DFT results

According to HSE06, InAlO3 (space group P6_3/mmc, hexagonal) has a HSE06 Young's modulus of 260 GPa, a HSE06 shear modulus G of 100 GPa and a bulk modulus of elasticity of 209 GPa.